Computed values

| formula | symmetry | system | theory | remark | result |
|---|---|---|---|---|---|
| zinc blende AlN with Zn on 16.7% of the cation sites and Ta on 8.33% of the cation sites | - | stress-free, one quasi-random Al36Zn8Ta4N48 cell | LDA | the same calculation in HSE06 missed its lab check | computed bandgap (counting any defect levels) 0.51 eV |
| tetragonal (P42/nmc) Hf0.5Zr0.5O2 with Gd on 6.25% of the cation sites, Sc on 6.25% of the cation sites and compensating vacancies on 3.12% of the O sites | - | stress-free, one quasi-random Hf14Zr14Gd2Sc2O62 cell | HSE06 | not checked against measurements; the tetragonal cell is distorted, and is tetragonal only on average; 4f levels left out | computed bandgap (counting any defect levels) 5.70 eV |
| 2D SnSe (monolayer, SnS prototype) | - | at +4% biaxial strain, relaxed from a polar start | r²SCAN+rVV10 | not checked against measurements | computed bandgap 1.66 eV |
| Ba4Hf3O10 | I4/mmm | - | DD-PBE0 on r²SCAN+rVV10 geometries | - | computed bandgap 5.64 eV |
| Sm-substituted polar orthorhombic HfO2 with Sm on 18.8% of cation sites and 4.69% of the O sites vacant to compensate it | - | stress-free, one quasi-random Hf26Sm6O61 cell | HSE06 on r²SCAN+rVV10 geometries | not checked against measurements; the polar phase is strongly distorted; 4f levels left out | computed bandgap (counting any defect levels) 5.40 eV |
| cation-codoped polar orthorhombic ZrO2 containing Gd (6.25% of cation sites) and Ta (6.25% of cation sites) | - | stress-free, one quasi-random Zr28Gd2Ta2O64 cell | r²SCAN+rVV10 | not checked against measurements; 4f levels left out | computed bandgap (counting any defect levels) 4.15 eV |
| Pb-doped rutile TiO2 with 1 Pb replacing Ti and 1 O vacancy per 8 formula units | - | lowest arrangement found, stress-free, space group Cm | DD-PBE0 on r²SCAN+rVV10 geometries | not checked against measurements; the rutile cell is partly reconstructed | computed bandgap 3.43 eV |
| layered hexagonal (held flat) Al0.67Sc0.33N with B on 16.7% of the cation sites | - | clamped to the wurtzite phase's (0001) plane at +2% biaxial strain, one quasi-random Al24Sc16B8N48 cell | HSE06 on r²SCAN+rVV10 geometries | this method missed its lab check | computed bandgap (counting any defect levels) 2.85 eV |
| perovskite-structured CaHfO3 | - | (111) film at +2% biaxial strain, space group P21/c | LDA | not checked against measurements | computed bandgap 4.38 eV |
| Al0.75Sc0.25N (wurtzite), Y content 12.5% of cation sites | - | stress-free, one quasi-random Al30Sc12Y6N48 cell | HSE06 on r²SCAN+rVV10 geometries | this method missed its lab check | computed bandgap (counting any defect levels) 4.38 eV |
| GaN:Gd (8.33 cat%), layered hexagonal structure with the layers fixed flat | - | clamped to the wurtzite phase's (0001) plane at +2% biaxial strain, one quasi-random Ga44Gd4N48 cell | HSE06 on r²SCAN+rVV10 geometries | this method missed its lab check; 4f levels left out | computed bandgap (counting any defect levels) 2.72 eV |
| antipolar orthorhombic Pbca ZrO2 with an aluminum cation fraction of 6.25% and a compensating oxygen-vacancy concentration of 1.56% of O sites | - | clamped to the polar phase's (111) plane at -3% biaxial strain, in its own lowest orientation, one quasi-random Zr30Al2O63 cell | HSE06 on r²SCAN+rVV10 geometries | not checked against measurements | computed bandgap (counting any defect levels) 5.34 eV |
| anatase-type TiO2 with 1 Zn on the Ti sublattice and 1 Zn in interstitial positions per 8 formula units | - | lowest arrangement found, stress-free, space group P1 | HSE06 on r²SCAN+rVV10 geometries | not checked against measurements | computed bandgap 3.60 eV |
| wz-AlN:Zn,Hf with 25% Zn and 25% Hf as percentages of all cation sites | - | stress-free, one quasi-random Al24Zn12Hf12N48 cell | HSE06 on r²SCAN+rVV10 geometries | this method missed its lab check | computed bandgap (counting any defect levels) 2.93 eV |
| cation-codoped polar orthorhombic Hf0.5Zr0.5O2 containing Sc (12.5% of cation sites) and Nb (12.5% of cation sites) | - | stress-free, one quasi-random Hf12Zr12Sc4Nb4O64 cell | HSE06 | not checked against measurements | computed bandgap (counting any defect levels) 4.67 eV |
| In-doped monoclinic ZrO2 (P21/c) with In on 6.25% of cation sites and charge-compensating vacancies on 1.56% of O sites | - | stress-free, one quasi-random Zr30In2O63 cell | LDA | not checked against measurements | computed bandgap (counting any defect levels) 3.32 eV |